First-principles data

With r2SCAN+rVV10, we obtain for the (0001) facet of hexagonal Y5Ge3C (space group P6_3/mcm) a surface formation energy of 1.24 J/m2.
Calculations on the (100) facet of cubic Tb16IrP15 (space group Im-3m) with r²SCAN yield a surface formation energy of 0.82 J/m2.
With r2SCAN+rVV10, we obtain for the (100) facet of orthorhombic CuSbS (space group Pnma) a surface formation energy of 0.57 J/m2.
Calculations on the (10-1) facet of monoclinic Mg5ZnO6 (space group C2/m) with r²SCAN yield a surface formation energy of 1.04 J/m2.